First-principles data

With r²SCAN+D3(BJ), we obtain for YFClI [R3m] a bulk modulus of 31 GPa.
With PBEsol, we obtain for CaZnSi [Imma] a density of 4.087 g/cm³, a mean distance to the nearest neighbour of 2.799 Å, a lattice constant a of 5.221 Å, a lattice constant b of 5.479 Å, a lattice constant c of 7.586 Å and a mean distance from the Zn site to its 6 nearest neighbours of 2.656 Å.
Calculations on NbNi<sub>2</sub> [Cmcm] ((001) biaxial strain, ε<sub>∥</sub> = +1.6%, ε<sub>⊥</sub> = 0) with LDA yield a density of states within about 0.2 eV of the Fermi level of 0.789 states/eV per atom.
With PET-OMat-S (machine-learned potential), we obtain for Nb<sub>5</sub>VMo<sub>2</sub> [C2] (under uniaxial strain of -4.5% in the [100] direction) (remark: without LO-TO splitting) a top optical phonon of 260 cm⁻¹.
With MS1, we obtain for Y<sub>2</sub>ZnCo<sub>3</sub> [R-3m] (remark: doubtful: it relaxed to a cell whose proportions differ from the given one's by over 8%) an energy of formation of -0.28 eV per atom.
Calculations on In<sub>3</sub>Al<sub>3</sub>As<sub>3</sub>N<sub>2</sub>Sb [Cm] with PBEsol (remark: doubtful: the cell and its end members may not have kept one structure) yield an energy of mixing from In3Al3As5Sb and In3Al3N5Sb in the Cm structure of 99.17 meV/atom.
Calculations on LaRhAs [P63/mmc] with rev-vdW-DF2 yield a density of states within about 0.2 eV of the Fermi level of 1.013 states/eV per atom.
Calculations on MnAlH<sub>6</sub> [R-3] with r2SCAN (remark: doubtful: it relaxed to a cell whose proportions differ from the given one's by over 8%; without LO-TO splitting) yield a top optical phonon of 1913 cm⁻¹.
With r2SCAN, we obtain for L12 TiPt<sub>3</sub> a lowest optical phonon at the zone centre (negative if imaginary) of 100.6 cm⁻¹.
With PET-MAD-S 1.6+D3(BJ) (machine-learned potential), we obtain for BiSAt [P2<sub>1</sub>/m] (remark: doubtful: it relaxed to a cell whose proportions differ from the given one's by over 8%) a bulk modulus of 15 GPa.
Calculations on HgMnSeTe [P3m1] with HSE06 (remark: not the ground state) yield a net moment of 1.25 μB per atom.
Calculations on Mg2Zr2Zn [I4/mmm] with PET-MAD-S 1.6 (machine-learned potential) (remark: without LO-TO splitting) yield a top optical phonon of 258 cm⁻¹.
Calculations on CaLiLuIn [F-43m] with PBEsol yield a density of states within about 0.2 eV of the Fermi level of 0.620 states/eV per atom, a mean Fermi velocity of 3.889 10⁵ m/s, a shear modulus (Hill average) of 28.13 GPa, a Young's modulus (Hill average) of 69.01 GPa, an elastic constant C11 of 63.48 GPa and an elastic constant C12 of 31.35 GPa.
With AK13, we obtain for Ga<sub>4</sub>AlAs<sub>3</sub>N<sub>2</sub> [C2] a mean electron mass of 0.13 electron masses.
With evGW@r²SCAN, we obtain for AuAlSe<sub>2</sub> [P4<sub>2</sub>/m] a calculated band gap of 4.53 eV.
Calculations on Sr<sub>2</sub>Zn<sub>3</sub>Al [Cm] with HSE06 yield an energy of formation of -0.22 eV per atom.